Within MACE-MPA-0 (machine-learned potential), ScSn3N4 [Pm-3m] is found to have an incompressibility of 112 GPa.
ordered Hg0.25Zn0.75Te [P3m1] was studied in SevenNet-l3i5+D3(BJ) (machine-learned potential), where its incompressibility equals 46 GPa.
InNiCo2 [I4/mmm] was studied in PET-OMat-S (machine-learned potential), where its incompressibility equals 150 GPa.
Within PBEsol, PbZrBa2O6 [P4/mmm] is found to have an incompressibility of 141 GPa.
SnAs [Fm-3m] (on the lattice of SnSb) was studied in PET-OMat-S (machine-learned potential), where its incompressibility equals 22 GPa.
ordered CsCl0.5I0.5 [R-3m] was studied in MACE-MPA-0 (machine-learned potential), where its incompressibility equals 8 GPa.
Ga3PAs2 [P3m1] was studied in PBE+D3(BJ), where its incompressibility equals 75 GPa.
Within MACE-MPA-0 (machine-learned potential), Co3RhFe4 [P4/mmm] is found to have an incompressibility of 212 GPa.